DFT-r2SCAN run on beta-gallium sesquioxide in C2/m, gallium vacancy next to an oxygen vacancy (V_Ga–V_O), charge -1, on the Ga site with 4 O at 1.84 to 1.87 Å, the Ga site with 4 O at 1.84 to 1.87 Å, the O site with 3 Ga at 1.84 to 1.94 Å and the Ga site with 4 O at 1.84 to 1.87 Å, atom: Ga with 6 O at 1.88 to 2.19 Å, part of the defect finished: Ga Bader charge q (ground state) = 1.96 e
DFT-r2SCAN run on wurtzite gallium mononitride in P6_3mc, interstitial oxygen atom (O_i), net charge 0 e finished: mean Bader charge on 2 Ga atoms at 2.9 Å from the defect centre = 1.63 e, mean Bader charge on 2 N atoms at 3.0 Å from the defect centre = -1.62 e, mean Bader charge on 2 N atoms at 3.3 Å from the defect centre = -1.61 e, net Bader charge of one gallium atom located 3.5 Å from the centre of the defect = 1.62 e, net Bader charge of one nitrogen atom located 3.6 Å from the centre of the defect = -1.61 e, mean Bader charge on 2 N atoms at 4.1 Å from the defect centre = -1.62 e
DFT-r2SCAN run on indium gallium zinc oxide (InGaZnO4) in P2/m, aluminum substituting for gallium next to tin substituting for indium (Al_Ga–Sn_In), row-type Ga/Zn order, net charge +1, at the In position surrounded by 6 O between 2.17 and 2.23 Å away finished: net Bader charge of one gallium atom located 3.7 Å from the centre of the defect = 1.93 e, mean Bader charge on 2 In atoms at 3.8 Å from the defect centre = 1.94 e, net Bader charge of one oxygen atom located 3.8 Å from the centre of the defect = -1.30 e, net Bader charge of one gallium atom located 4.1 Å from the centre of the defect = 1.93 e, mean Bader charge on 2 Zn atoms at 4.8 Å from the defect centre = 1.33 e